Computed values

Formula & Symmetry & System & Functional & Result \\
\hline
GaNi$_3$Sc$_4$ (01$\bar{1}$8) & R$\bar{3}$m, no. 166 & no spin & r²SCAN & electron work function 3.65 eV \\
In2Ga & I4/mcm & - & anisotropic Eliashberg theory in r2SCAN & r2SCAN superconducting critical temperature from the anisotropic Eliashberg equations with any spin–orbit coupling (SOC) correction applied 6.0 K \\
AlCd$_2$AgS$_4$ & I$\bar{4}$2m, no. 121 & - & r²SCAN & volume per atom 23.2 Å³ per atom \\
AgY$_3$ & Pnma, no. 62 & - & rev-vdW-DF2 & magnetic moment 0.00 μB/atom \\